* zinc-blende GaAs, beryllium–vacancy defect pair (Be_Ga–Va_As), charge +1, spin 1/2, about Cs symmetry, nucleus: Ga with 4 As at 2.45 to 2.47 Å, 4.04 Å from the atom with the most spin: DD-PBE0 on HSE06 geometries (remark: this charge is never the stable one) net spin within the atom's Voronoi cell 0.018 electrons
* CH₃CH₂I* → C₂H₅* + I* on Ru(0001) precovered with 1.3 hfac nm⁻², 1.59 nm² cell, hfac: hexafluoroacetylacetonate: r2SCAN+rVV10//rev-vdW-DF2 (remark: not checked against measurements) ΔE of reaction with adsorbates at infinite separation -1.73 eV
* oxygen-vacancy–fluorine complex near the interface of an amorphous HfO₂ film on amorphous InGa₃Zn₂O₈, 2.5 Å into the a-InGa₃Zn₂O₈ from interface 1: r²SCAN (remark: one site in one model; includes a wider rearrangement of the stack; a lower structure may be missing; not checked against measurements) binding energy of F relative to interstitial F at 5.4 Å into the amorphous InGa₃Zn₂O₈, positive for bound, E_F at the a-InGa₃Zn₂O₈ VBM 1.61 eV
* In-Ga-Zn oxide (amorphous, 1:1:4 metal atomic ratio), O atom (bonded to 1 In, 1 Ga and 1 Zn; to 1 In, 2 Ga and 1 Zn without the defect; 2.79 Å from the defect) at interstitial H (charge -1; as a hydroxyl; nearest metals Ga at 2.4 Å, Ga at 2.6 Å, Ga at 2.6 Å, Zn at 2.7 Å and Zn at 2.8 Å): r²SCAN (remark: not checked against measurements; a learned potential made the glass; it may ionize in a larger cell; metals trap two of the electrons, and in HSE06 such forms are almost never as stable as charge +1; includes a lasting rearrangement of the glass; without the cell's charged background, about 0.2 eV higher per unit of positive charge; with the core hole its sign may differ) O 1s BE shift (initial state only) vs. mean O BE of the defect-free film -0.48 eV, initial-state O 1s core-level binding energy shift relative to the same atom in the defect-free structure -0.74 eV
* 4H-SiC (P63mc), Pt on Si's site, 4H polytype, charge 0, spin 1, on the hexagonal site of Si, about Cs symmetry, nucleus: C with 3 Si at 1.85 to 1.86 Å and 1 Pt at 2.09 Å, 2.09 Å from the atom with the most spin: HSE06 (remark: the ground state is unsure) ¹³C hyperfine A-tensor eigenvalue closest to zero 11.8 MHz, A(¹³C) principal value (second largest in magnitude) 14.8 MHz, largest-magnitude principal value of the ¹³C hyperfine tensor 45.0 MHz, core spin-polarisation contribution to the ¹³C Fermi contact term -13.1 MHz
* otherwise clean Si(001)-(2×1) surface, reaction SiH2Cl* → SiHCl* + H* (decomposition of an adsorbed fragment; the group's H moves to a surface Si atom that is three or more bonds from its site, and its Si atom bonds to a surface Si atom that is two bonds from its site) at the two atoms of one dimer (Ge-SiH2Cl and Ge-Cl), 2.36 nm² slab cell: HSE06-D3(BJ)//r2SCAN+rVV10 (remark: not checked against measurements; the reference surface relaxed to a lower form) reaction energy to the product, at the best site found -0.85 eV
* amorphous In-Zn oxide (In:Zn = 2:1), Zn atom (neighbours O at 1.87, 1.95 and 2.16 Å; H at 1.60 Å; nearest metal Zn at 2.61 Å; 1.6 Å from the defect) at an O vacancy holding two H (charge 0; as two H on metals; the missing O was bonded to 1 In and 2 Zn; nearest metals Zn at 2.0 Å, In at 2.1 Å, Zn at 2.3 Å, In at 3.4 Å and In at 3.4 Å): r²SCAN (remark: such values missed their lab check; a learned potential made the glass) QCC C_Q for Zn-67 -31.1 MHz, EFG asymmetry parameter η 0.59
* a-In-Zn-O (cation ratio In:Zn = 1:1), Zn atom (neighbours O at 1.85, 1.93 and 2.02 Å; H at 1.86 Å; nearest metal Zn at 2.84 Å; 1.86 Å from the defect) at an O vacancy holding one H (charge +1; as H on metal; the missing O was bonded to 1 In and 3 Zn; nearest metals In at 1.8 Å, Zn at 2.1 Å, Zn at 2.3 Å, Zn at 3.1 Å and Zn at 3.3 Å): LAK on r2SCAN geometries (remark: such values missed their lab check; a learned potential made the glass; includes a lasting rearrangement of the glass) QCC C_Q for Zn-67 -31.2 MHz, EFG asymmetry parameter η 0.66
* diamond cubic Si (Fd3̄m, No. 227), tellurium–fluorine defect pair (Te_Si–Fᵢ), charge 0, spin 1/2, about C3v symmetry, nucleus: F with 1 Si at 1.72 Å, part of the defect, 6.02 Å from the atom with the most spin: PBEsol on HSE06 geometries (remark: the cell is far too small for this state; sensitive to the k-mesh) net spin within the atom's Voronoi cell 0.002 electrons
* aqueous cleavage of the Sn-O bond of Sn(CH3)(OH)2-OSn(OH)2CH3 (a cluster model of a tin-oxo resist) by two HF, pathway with the new ligand coordinating to the metal first, 3 additional explicit waters, preformed etchant complex at 1 mol/L: ωB97M-V/SMD//B3LYP-D4 (remark: this method missed its lab check; includes the metal's uptake of water; the metal may hold too few waters; forms with a further bridge, which can be much lower, were left out) relative Gibbs energy of the post-reaction complex (25 °C, separated reactants as zero) -62.9 kJ/mol
* amorphous HfSiO4, reaction Hf-O + HBr → Hf-Br + H-O of one molecule with one Hf-O bond, at one 2.11 Å bond picked as typical, with the attacked Hf bonded to 6 O, and the leaving O to 1 Si and 2 Hf at angles of 92° and 135° to the bond: r2SCAN+rVV10 (remark: this method missed its lab check on reaction energies; a learned potential made the glass; other bonds change too; the search is unsure in glasses with a metal; the attacked bond doesn't fully break) reaction energy relative to the gas-phase molecule and the pristine glass (negative = exothermic) 1.12 eV
* In-Ga-Zn oxide (amorphous, 1:2:1 metal atomic ratio), metal with a share of the trapped electrons at interstitial H (charge -1; with two electrons trapped on metals): LAK ΔSCF on r2SCAN geometries (remark: not checked against measurements; a learned potential made the glass; without the cell's charged background, about 0.2 eV higher per unit of positive charge; some sites may ionize in a larger cell; some sites include a lasting rearrangement of the glass; most sites are probably less stable than at charge +1) Zn 2p ⟨ΔE_b⟩ over 10 Zn sites (zero at the mean Zn binding energy of the film without defects) -0.27 eV, lower end of the range of Zn 2p binding-energy shifts ΔE_b at 10 Zn sites (zero at the Zn mean of the film without defects) -0.68 eV, Zn 2p core-level binding energy shift relative to the Zn average in the defect-free film (maximum over 10 sites where the atom is Zn) 0.15 eV